DFT results

Compound & Space group & Theory & Result \\
\hline
θ-dinickel silicide & P63/mmc & DFT-r2SCAN & majority-minus-minority spin polarisation of the current 0.00 %; lowest Drude plasma frequency in any crystal direction 4.58 eV; max. eigenvalue of the ω_p tensor 5.87 eV; resistivity scaling figure of merit ρ_0 × λ 8.3 10⁻¹⁶ Ω m²; resistivity–mean free path product along the most favorable axis 7.5 10⁻¹⁶ Ω m²; ρ_0λ along the worst transport axis 10.5 10⁻¹⁶ Ω m² \\
ZrPdGe & Pnma & DFT-r2SCAN & majority-minus-minority spin polarisation of the current 0.00 %; lowest Drude plasma frequency in any crystal direction 0.83 eV; max. eigenvalue of the ω_p tensor 1.11 eV; resistivity scaling figure of merit ρ_0 × λ 183.1 10⁻¹⁶ Ω m²; resistivity–mean free path product along the most favorable axis 130.5 10⁻¹⁶ Ω m²; ρ_0λ along the worst transport axis 239.0 10⁻¹⁶ Ω m² \\
Y5InSe4 & I4/m & r²SCAN+rVV10 & majority-minus-minority spin polarisation of the current 0.00 %; rms group velocity of electrons at the Fermi energy 6.27 10⁵ m/s; lowest Drude plasma frequency in any crystal direction 3.40 eV; resistivity scaling figure of merit ρ_0 × λ 23.9 10⁻¹⁶ Ω m²; resistivity–mean free path product along the most favorable axis 19.5 10⁻¹⁶ Ω m²; ρ_0λ along the worst transport axis 26.8 10⁻¹⁶ Ω m² \\
NaSn2P2 & R-3m & r²SCAN+rVV10 & majority-minus-minority spin polarisation of the current 0.00 %; rms group velocity of electrons at the Fermi energy 4.78 10⁵ m/s; lowest Drude plasma frequency in any crystal direction 1.71 eV; resistivity scaling figure of merit ρ_0 × λ 36.6 10⁻¹⁶ Ω m²; resistivity–mean free path product along the most favorable axis 29.5 10⁻¹⁶ Ω m²; ρ_0λ along the worst transport axis 70.8 10⁻¹⁶ Ω m² \\
SrPdAu4 & P-6m2 & DFT-r2SCAN & majority-minus-minority spin polarisation of the current 0.00 %; lowest Drude plasma frequency in any crystal direction 4.82 eV; max. eigenvalue of the ω_p tensor 5.31 eV; resistivity scaling figure of merit ρ_0 × λ 17.7 10⁻¹⁶ Ω m²; resistivity–mean free path product along the most favorable axis 15.1 10⁻¹⁶ Ω m²; ρ_0λ along the worst transport axis 19.4 10⁻¹⁶ Ω m² \\
NiAs-type titanium monosulfide & - & r²SCAN+rVV10 & majority-minus-minority spin polarisation of the current 0.00 %; rms group velocity of electrons at the Fermi energy 2.84 10⁵ m/s; lowest Drude plasma frequency in any crystal direction 3.11 eV; resistivity scaling figure of merit ρ_0 × λ 15.3 10⁻¹⁶ Ω m²; resistivity–mean free path product along the most favorable axis 14.8 10⁻¹⁶ Ω m²; ρ_0λ along the worst transport axis 16.4 10⁻¹⁶ Ω m² \\
MgZrSb & I4/mmm & DFT-r2SCAN & majority-minus-minority spin polarisation of the current 0.00 %; lowest Drude plasma frequency in any crystal direction 1.28 eV; max. eigenvalue of the ω_p tensor 5.30 eV; resistivity scaling figure of merit ρ_0 × λ 17.0 10⁻¹⁶ Ω m²; resistivity–mean free path product along the most favorable axis 11.8 10⁻¹⁶ Ω m²; ρ_0λ along the worst transport axis 161.0 10⁻¹⁶ Ω m² \\
Pt2Te3 & R-3m & DFT-r2SCAN & majority-minus-minority spin polarisation of the current 0.00 %; lowest Drude plasma frequency in any crystal direction 2.45 eV; max. eigenvalue of the ω_p tensor 4.17 eV; resistivity scaling figure of merit ρ_0 × λ 26.2 10⁻¹⁶ Ω m²; resistivity–mean free path product along the most favorable axis 20.5 10⁻¹⁶ Ω m²; ρ_0λ along the worst transport axis 58.5 10⁻¹⁶ Ω m² \\